Simulation summary

Q: What does LC-ωPBE give for Pt_Bi in rhombohedral Ba2BiTaO6 (site fraction 1/4)?
A: The theoretical gap between filled and empty levels is 0.000 eV, the net spin moment of the cell is 1 μB and the largest spin moment on one atom is 0.860 μB.

Task: estimate the SevenNet-0 (machine-learned potential) result for Pt4Ni3Sn (space group #139).
Answer: volume 14.6 Å³ per atom

Task: estimate the GGA-PBEsol result for SnSiGe2Se8 (space group #5).
Answer: hole mass (harmonic mean over directions) 0.460 m_e, shear modulus (Hill average) 10.49 GPa, Young's modulus (Hill average) 26.25 GPa, highest zone-centre vibration of the computed cell 428.1 cm⁻¹, energy of mixing from SnGe3Se8 and SnSi3Se8 in the C2 structure 0.945 meV/atom and Poisson's ratio (Hill average) 0.251

Q: What does GGA-PBEsol give for the (001) surface of Sc4GaN5 (space group Immm) (7.8 Å film)?
A: The theoretical band gap is 0.37 eV.

Q: What does optB88-vdW give for the (100) surface of MgCdTe2 (space group Pmn21) (11.4 Å film)?
A: The electron affinity is 3.77 eV.

Task: estimate the r²SCAN+rVV10 result for the (010) surface of PtNi5Al6 (space group #65) (12.3-Å-thick slab).
Answer: surface energy 1.98 J/m²

Task: estimate the WC result for W2RuCuAl4 (space group #25).
Answer: density of states within about 0.4 eV of the Fermi level 0.536 states/eV per atom

Task: estimate the PBEsol+SOC result for the (100) surface of UPAs (space group #129) (7.6-Å-thick slab) (remark: doubtful).
Answer: theoretical band gap 0.00 eV

Task: estimate the vdW-DF3-opt1 result for the (11-20) surface of LaNiCu2 (space group #160) (8.2-Å-thick slab).
Answer: density of states within about 0.2 eV of the Fermi level 0.649 states/eV per atom

Task: estimate the GGA-PBEsol result for the (10-10) surface of MgAg3Zn3 (space group P63/m) (13.0 Å film).
Answer: work function 4.55 eV

Task: estimate the r2SCAN meta-GGA result for In substituting for Hg in Cu2HgSnSTe3 (space group Cm) (1 in 4).
Answer: density of states within about 0.4 eV of the Fermi level 0.197 states/eV per atom

Q: What does HSE06 hybrid DFT give for a (010)-oriented slab of FrNa2Bi (slab thickness of about 8 Å, surface indexed in the ordered cell) (remark: doubtful: this k-mesh is coarse for a metal)?
A: The electron affinity is 2.33 eV.

Q: What does HSE06 hybrid DFT give for LaPt3Al2 (space group #191)?
A: The density of states within about 0.4 eV of the Fermi level is 0.290 states/eV per atom.

Q: What does r2SCAN meta-GGA give for CrAsTe (space group #198)?
A: The electron effective mass is 1.66 electron masses.

Q: What does PET-OMAD-S (machine-learned potential) give for the (110) surface of NbW3 (space group #225) (4.5-Å-thick slab)?
A: The surface energy is 3.06 J/m².

Q: What does GGA-PBEsol give for gold(III) phosphate (space group #82)?
A: The volume is 12.5 Å³ per atom.